Calculated properties

- a-InGaZnO4 (cooling rate 3 K/ps), O atom (bonded to 2 In, 1 Ga and 1 Zn; 3.30 Å from the defect) at an O vacancy (charge 0; the missing O was bonded to 1 In, 1 Ga and 1 Zn; nearest metals In at 1.7 Å, Zn at 2.0 Å, Ga at 2.1 Å, Zn at 2.8 Å and Ga at 3.1 Å): DFT-r2SCAN (remark: not checked against measurements; a learned potential made the glass; it may ionize in a larger cell; with the core hole its sign may differ) ΔEB(O 1s, initial state) with respect to the pristine-film O average 0.20 eV, initial-state O 1s core-level binding energy shift relative to the same atom in the defect-free structure -0.18 eV